Calculated properties

IrRh$_{2}$Zn (space group #139) was studied in LDA, where its calculated bandgap equals 0.00 eV.